We ran r2SCAN meta-GGA on Ti2Rh3Ir3 [Pmmm] and found that its interband contribution to ε2 at 0.5 eV is 43, its interband contribution to ε2 at 0.75 eV is 33, its interband contribution to ε2 at 1 eV is 42, its interband contribution to ε2 at 1.25 eV is 45, its interband contribution to ε2 at 1.5 eV is 28 and its interband contribution to ε2 at 2 eV is 43. We ran r2SCAN meta-GGA on NaHSe2 [P1] and found that its electron effective mass m* is 0.37 m0. When IrLa4Se2S [P2/m, no. 10] is calculated with r2SCAN+rVV10, the interband contribution to ε2 at 0.5 eV is 33, the interband contribution to ε2 at 0.75 eV is 18, the interband contribution to ε2 at 1 eV is 8.8, the interband contribution to ε2 at 1.25 eV is 5.7, the interband contribution to ε2 at 1.5 eV is 4.9 and the interband contribution to ε2 at 2 eV is 3.3. When Rb2FrBr3 [P-3m1, no. 164] is calculated with r2SCAN+rVV10, the V/N is 43.2 Å³ per atom. When YRu2Ge2B [P4/mmm] is calculated with r2SCAN meta-GGA, the Y-site Vzz is -3.46 ×10²¹ V/m², the Y quadrupolar asymmetry parameter ηQ is 0.00, the Ru-site Vzz is 4.03 ×10²¹ V/m², the Ru quadrupolar asymmetry parameter ηQ is 0.70, the Ru quadrupolar coupling constant CQ (absolute value) is 44.9 MHz and the position of the highest-frequency peak in the ruthenium NQR spectrum is 12.5 MHz. We ran r2SCAN meta-GGA on SnSrGeO5 [C2/c, no. 15] and found that its hole mass along an axis tilted 5° from [10−1] is 1.5 m0, its mh* along [101] is 5.3 m0 and its hole effective mass along [010] is 24 m0. When AlIn2F9 [P321, no. 150] is calculated with r2SCAN meta-GGA, the K/G is 1.55, the longitudinal sound velocity is 5.44 km/s, the transverse sound velocity is 3.21 km/s, the Debye sound velocity vD is 3.55 km/s, the Debye characteristic temperature is 426 K and the minimum lattice thermal conductivity κ_min is 1.1 W m-1 K-1. When TiLaAs2 [R-3m, no. 166] is calculated with r2SCAN meta-GGA, the plasma frequency is 2.43 eV, the Fermi velocity vF (rms) is 3.46 ×10⁵ m/s, the resistivity–mean free path product (ρλ) is 30.3 ×10⁻¹⁶ Ω m², the ωp,min is 2.38 eV, the maximum plasma frequency is 2.46 eV and the ρ0λ along the best axis is 29.3 ×10⁻¹⁶ Ω m². We ran r2SCAN meta-GGA on PuNi3-type GdFe3 [R-3m] and found that its interband contribution to ε2 at 3 eV is 15 and its interband contribution to ε2 at 5 eV is 6.8. When Sc2Rh4ZnAl [P4/mmm] is calculated with r2SCAN meta-GGA, the formation enthalpy is -1.00 eV per atom. We ran r2SCAN+rVV10 on HgIBr3 [C2/m, no. 12] and found that its position of the reflectivity dip is 670 nm and its minimum reflectance of the dip is 13 %. We ran r2SCAN meta-GGA on FeZrGe2 [P4/nmm, no. 129] and found that its elastic shear modulus is 79.6 GPa, its elastic modulus is 197 GPa, its Poisson's ratio is 0.24, its crystal density is 7.29 g/cm3, its inverse volume compressibility is 126 GPa and its universal anisotropy index A^U is 0.47.